Task: estimate the HSE06-D3(BJ)//r2SCAN+rVV10 result for the reaction H2(g) + CH3* → H* + CH4(g) (exchange with a surface group; the molecule's H atom bonds to the surface group's C atom, and the rest of the molecule stays on the surface) at a surface Ga atom on otherwise clean GaAs(001)-c(4×4)α (a neighbouring As bears H, the dimer is the middle one of its block, 1.28 nm² cell) (remark: not checked against measurements).
Answer: adsorption energy of the reactant before it reacts (negative values mean binding) -0.07 eV, overall reaction energy, from separated reactants to separated products -0.30 eV, E_rxn with the gaseous product still adsorbed, relative to the separated reactants -0.50 eV and E_des of the gaseous product 0.20 eV

Q: What does B2GP-PLYP-D3(BJ)//ωB97X-D3(BJ) give for the gas-phase dissociative electron attachment e⁻ + CoCp(CO) → Co(CO)⁻ + Cp (remark: not checked against measurements)?
A: The thermochemical threshold E_th(0 K) is 3.27 eV.

Q: What does r2SCAN meta-GGA give for the (103)[010] symmetric tilt grain boundary in θ-CuAl2 (remark: not checked against measurements)?
A: The work of separation is 2.12 J m⁻².

Task: estimate the rev-vdW-DF2 result for adsorbed Si atom on Rh(211) (remark: this method missed its lab check).
Answer: formation energy relative to SiH4(g) and H2(g) -2.47 eV

Q: What does optB88-vdW//rev-vdW-DF2 give for the loss of one O atom from adsorbed CH3CO to the Mo(111) surface, leaving CH3C* and O* (remark: not checked against measurements)?
A: The ΔE_rxn (species adsorbed separately) is -1.26 eV.

Q: What does transition-state theory on r2SCAN+rVV10 give for the reaction [CH3O3S]* + HfCp(NMe2)3 → NMe2* + [CH3O3S]Hf(C5H5)(NMe2)2* (HfCp(NMe2)3 = (cyclopentadienyl)tris(dimethylamido)hafnium) at a full inhibitor layer of methanesulfonic acid (bound by MeSO3H → CH3SO3* + ½ H2; 5.4 per nm²), less one molecule per cell, on Cu (111), bare (1.48 nm² cell, gas at 10 Pa) (remark: not checked against measurements; an unconfirmed saddle; the product can fall back, so it assumes a further step that takes 1 s; the reference layer relaxed to a lower form; with estimated vibrations)?
A: The lg(r_net / s⁻¹) per site, competing pathways excluded, T = 150 °C is -9.4, the lg(r_net / s⁻¹) per site, competing pathways excluded, T = 250 °C is -9.0 and the lg(r_net / s⁻¹) per site, competing pathways excluded, T = 350 °C is -9.9.

Q: What does rev-vdW-DF2 give for the elementary step SiBrI* + * → SiBr* + I* on TaSi2(10-12) with Si termination (remark: this method missed its lab check)?
A: The activation energy from the adsorbed reactant is 0.02 eV.

Task: estimate the r2SCAN+rVV10 result for an unsupported (111) nanosheet of 2 cation layers taken from the cubic P-43m polymorph of HfO2 (bare) (remark: not checked against measurements; the film left that phase as it relaxed, and what it became depends on the search).
Answer: cation interlayer distance d_1,2, counted from the surface and averaged over the two sides of the slab 2.816 Å

Task: estimate the HSE06 hybrid DFT result for regular O atom near the a-SiO2/a-InGaZnO4 interface (model 2) (2.1 Å into the amorphous InGaZnO4 from interface 2, total charge +1, reaction: O-H → H on another O, sought towards the channel's middle) (remark: one path at one site in one model; an end point may not be fully relaxed; not checked against measurements).
Answer: barrier height for the reverse reaction 1.70 eV

Task: estimate the transition-state theory on optB88-vdW//r2SCAN+rVV10 result for the reaction aniline → NHPh* + H* (by N-H scission) on NiAl(110) (clean surface) (0.92 nm² cell, gas at 10 Pa) (remark: r2SCAN+rVV10 missed its lab check on sticking probabilities).
Answer: activation energy of the reaction from the adsorbed state, from the local Arrhenius slope at 250 °C 0.87 eV, log10 of the surface reaction rate constant relative to the adsorbed state, k in s⁻¹, T = 250 °C 4.7, log k_b (base 10, backward reaction, s⁻¹) at 250 °C 6.2 and decadic logarithm of the reaction probability per incident molecule at 250 °C -3.6

Q: What does PBEsol ΔSCF on r2SCAN geometries give for O on N's site next to interstitial O in beta-Si3N4 (space group P63/m) (charge -1, on the N site with 3 Si at 1.73 Å, atom: O with 2 Si at 1.61 to 1.93 Å, part of the defect) (remark: such values missed their lab check)?
A: The O 1s core-level binding energy shift relative to substitutional O on the N site in charge state +1 is -4.63 eV.

Task: estimate the PBE0-D3(BJ)/SMD//B3LYP-D4 result for the aqueous cleavage of the Zn-O bond of Zn(OH)(H2O)2-OZn(OH)(H2O)2 (a cluster model of an oxide of In, Ga, Zn or Sn, such as IGZO or ITO) by HBr (3 further explicit waters, etchant at 1 mol/L, its parts already together, a path on which the metal first binds the new group) (remark: this method missed its lab check; the change with temperature is unreliable; the metal has fewer neighbors than in many solids, so may react far more easily than its film; the metal may hold too few waters; ωB97M-V's barriers on metals are below measured ones; forms with a further bridge, which can be much lower, were left out).
Answer: log₁₀(k_TST/s⁻¹) per bond (80 °C, [preassociated etchant] = 1 M) 7.0

Task: estimate the optB88-vdW//rev-vdW-DF2 result for the reaction Ta(Cp)* → Ta(cyclo[CCHCHCHCH])* + H* on N-terminated ε-TaN(10-11) (remark: the same calculation in rev-vdW-DF2 missed its lab check).
Answer: activation energy from the adsorbed reactant 0.68 eV

Q: What does r2SCAN-D4//ωB97X-D3(BJ) give for the gas-phase dissociative electron attachment e⁻ + CF2=CFCH=CH2 → CH2CHCCF2⁻ + F (parent molecule: 1,1,2-trifluoro-1,3-butadiene) (remark: not checked against measurements)?
A: The thermochemical threshold E_th(0 K) is 3.12 eV.

Q: What does ωB97X-D3(BJ) give for gaseous ZnF (name: zinc monofluoride)?
A: The interatomic distance d(Zn-F) is 1.792 Å.

Task: estimate the PBE0-D3(BJ)/SMD//B3LYP-D4 result for the aqueous cleavage of the Si-H bond of Si(GeH3)F2-H (a cluster model of SiGe) by F⁻ (3 further explicit waters, etchant at 1 mol/L, associative path) (remark: this method missed its lab check; no saddle was found, so a constrained structure stands in for it; in ωB97M-V/SMD it lies below a neighboring minimum, so is no barrier from that side).
Answer: relative Gibbs energy of TS1 (Si-F formation, 25 °C, separated reactants taken as zero) 35.0 kJ mol⁻¹

Q: What does RPBE give for the vacancy-mediated Mo self-diffusion jump in intermetallic Al8Mo3 (space group C2/m) (3.63 Å jump with fractional vector 0, -1, 0, from the 2a Mo site to an equivalent one, cell with β = 101°) (remark: not checked against measurements; not relaxed in its magnetic state; another atom leaves its site on the way)?
A: The forward hop barrier is 6.52 eV.

Q: What does DFT-LDA give for the perovskite compound KTaO3 ((001) film at +2% biaxial strain, space group Amm2, pseudocubic axes a ≤ b, single domain at 0 K and fixed strain) (remark: the same calculation in r2SCAN+rVV10 missed its lab check; the cell is polar, so this may be a frozen ferroelectric's response; the soft mode is very sensitive to the pseudopotentials)?
A: The mean static relative permittivity is 50.2, the static out-of-plane permittivity is 46.2, the static k-value in the a direction is 52.2, the b-axis static dielectric constant is 52.2 and the static dielectric constant along c is 46.2.

Q: What does B2GP-PLYP-D3(BJ)//ωB97X-D3(BJ) give for the gas-phase electron–SnCl(NH2)2 collision process yielding the Sn(NH2)2⁺ fragment ion, a neutral Cl atom and 2 free electrons (remark: not checked against measurements)?
A: The thermochemical threshold E_th(0 K) is 10.43 eV.

Q: What does harmonic transition-state theory on optB88-vdW//rev-vdW-DF2 give for the loss of one H atom from adsorbed Ru(C2H5) to the Ru(10-15) surface, leaving Ru(C2H4)* and H* (remark: the same calculation in rev-vdW-DF2 missed its lab check on barriers; the barrier may be too low, as DFT didn't follow the whole path)?
A: The log10 of the forward rate coefficient in s⁻¹ at 200 °C is 12.0, the log10 of the forward rate coefficient in s⁻¹ at 300 °C is 12.3, the log10 of the forward rate coefficient in s⁻¹ at 400 °C is 12.5 and the log10(k_rev/s⁻¹) at 300 °C, per site at unit coverages is 7.9.

Q: What does r2SCAN molecular dynamics give for a recoiling Si atom in Si (space group Fd-3m) (bonded to 4 Si, 144-atom cell at 0 K, kicked about 3° off [-3-1-1], 57° from pointing at a bonded neighbour, on a line that passes 0.2 Å from the Si atom 4.5 Å ahead, one trajectory after a recoil of 22.6 eV)?
A: The recoil atom displacement after 3.63 fs is 0.45 Å, the recoil atom displacement after 5.5 fs is 0.67 Å, the recoil atom displacement after 7.42 fs is 0.90 Å, the recoil atom displacement after 11.45 fs is 1.34 Å, the recoil atom displacement after 16.72 fs is 1.90 Å and the recoil atom displacement after 24.66 fs is 2.68 Å.

Task: estimate the rev-vdW-DF2 result for aniline adsorbed on bare β-Mo2N(001) (coverage 0.69 per nm², intact) (remark: the surface is metastable, as it has a lower form).
Answer: shortest adsorbate–surface C–Mo distance 2.26 Å

Task: estimate the LAK + Boltzmann transport with a constant mean free path result for the barium niobium oxide BaNb4O6 (space group P4/mmm) (r2SCAN structure) (remark: the same calculation in r2SCAN missed its lab check).
Answer: low-field ordinary Hall constant at 295 K for a field applied along the a direction (positive if hole-like) -1.66 ×10⁻¹⁰ m³/C, R_H (ordinary, B → 0, B ∥ c, T = 295 K, negative if electron-like) -0.321 ×10⁻¹⁰ m³/C and direction-averaged ordinary low-field Hall coefficient R_H at 295 K (negative for electrons) -1.21 ×10⁻¹⁰ m³/C

Q: What does rev-vdW-DF2//r2SCAN+rVV10 give for initially bare W(110), after adsorbing 3.5 H per nm² (0.85 nm² cell) (remark: r2SCAN+rVV10 missed its lab check on level shifts)?
A: The Φ is 4.92 eV and the work function change relative to the unmodified surface is -0.07 eV.

Task: estimate the r2SCAN meta-GGA result for a Ga atom (bonded to 4 O; 3.85 Å from the defect) at interstitial H (charge -1; as a hydroxyl; nearest metals Ga at 2.3 Å, Zn at 2.6 Å, Ga at 2.7 Å, Ga at 3.0 Å and In at 3.6 Å) in amorphous InGaZnO4 of low density (5.24 g/cm³) (remark: such values missed their lab check; a learned potential made the glass; metals trap two of the electrons, and in HSE06 such forms are almost never as stable as charge +1).
Answer: ⁷¹Ga quadrupolar coupling constant C_Q -12.6 MHz and η_Q 0.78

Q: What does r2SCAN+rVV10 on rescaled rev-vdW-DF2 geometries give for a stepped Ir(211) slab with one Co-for-Ir substitution in its topmost atomic plane (remark: the same calculation in rev-vdW-DF2 missed its lab check on pure metals)?
A: The substitutional formation energy referenced to ferromagnetic solid Co and to solid Ir is -0.25 eV and the impurity segregation energy, E(this site) − E(same site type 4.6 Å deep) is -0.39 eV.

Q: What does LC-ωPBE-D3(BJ)/SMD//B3LYP-D4 give for the aqueous cleavage of the Si-C bond of Si(OH)3-CH=CH2 (a cluster model of a low-k film, as made or after a plasma) by acid hydrolysis with H3O⁺ (3 further explicit waters, etchant at 1 mol/L, direct path with no adduct) (remark: this method missed its lab check; probably too high, as the hydronium must stay beside the bond)?
A: The G_rel of the reactant complex (RC) at 25 °C, with the infinitely separated reactants set to zero is 29.4 kJ mol⁻¹, the free energy ΔG at 25 °C of the first activated complex, for transfer of H, taking the separated reactants as zero is 142.9 kJ mol⁻¹, the free energy of the intermediate before bond cleavage with respect to the isolated reactants at 25 °C is 95.9 kJ mol⁻¹, the Gibbs energy of the second transition state relative to the separated reactants (Si-O forms and Si-C breaks, 25 °C) is 103.9 kJ/mol and the relative Gibbs energy of the post-reaction complex (25 °C, separated reactants as zero) is -51.6 kJ mol⁻¹.

Task: estimate the r2SCAN with HSE06 band edges result for a B-for-N substitution (BN) in indium aluminum nitride InAl7N8 (space group Cm) (an ordered alloy, on the 2a site with 4 Al neighbours at a mean 1.94 Å) (remark: such peaks were too low in GaN).
Answer: emission peak energy for radiative electron capture in charge state +1 1.93 eV

Task: estimate the HSE06 hybrid DFT result for a Cu-for-Mo substitution (CuMo) in rhombohedral MoS2.
Answer: Cu–S nearest-neighbour bond length for charge 0 2.30 Å, off-centre displacement of the Cu atom at charge 0 0.41 Å, Cu–S nearest-neighbour bond length for charge -1 2.29 Å, off-centre displacement of the Cu atom at charge -1 0.42 Å, Cu–S nearest-neighbour bond length for charge -2 2.28 Å and off-centre displacement of the Cu atom at charge -2 0.55 Å

Task: estimate the DD-PBE0 on HSE06 geometries result for a Ga vacancy defect neighboring an Al-for-Ga substitution (VGa–AlGa) in gallium nitride GaN (charge 0, spin 3/2, about Cs symmetry, nucleus: N with 3 Ga at 1.91 to 1.92 Å, 3.49 Å from the atom with the most spin).
Answer: isotropic ¹⁴N hfcc 11.5 MHz, dipolar hyperfine coupling T of ¹⁴N (A∥ = A_iso + 2T) 10.3 MHz, quadrupolar coupling constant C_Q for nitrogen-14 2.91 MHz and local spin population from Voronoi analysis 0.667 electrons

Q: What does RPBE + a Boltzmann size-effect model give for intermetallic HfIr3 (space group Pm-3m) (averaged over orientations, single crystal with fully diffuse surfaces) (remark: not checked against measurements; its bulk resistivity comes from a calculation that missed its lab check)?
A: The electrical resistivity as a 5 nm thin film at 295 K is 21.1 μΩ·cm, the electrical resistivity as a 10 nm thin film at 295 K is 16.9 μΩ·cm, the electrical resistivity as a 20 nm thin film at 295 K is 14.7 μΩ·cm and the electrical resistivity as a 50 nm thin film at 295 K is 13.3 μΩ·cm.

Task: estimate the DFT-LDA result for polar orthorhombic (Pca21) Hf0.5Zr0.5O2 with Si on 6.25% of the cation sites ((001) film at -3% biaxial strain, one quasi-random Hf15Zr15Si2O64 cell) (remark: not checked against measurements).
Answer: unit-cell dimension a 5.070 Å, b-axis lattice constant 4.830 Å and lattice parameter c 5.104 Å